DFT results

Formula & Case & Theory & q$_{Bader}$(Cs) [e] & Closest Cs–S distance [Å] \\
\hline
one Cs adatom on free-standing monolayer 1H-MoS$_{2}$ with a 21.8° pentagon-heptagon tilt boundary containing S-S bonds & adatom at its binding site & r2SCAN+rVV10 & 0.91 & 3.41 \\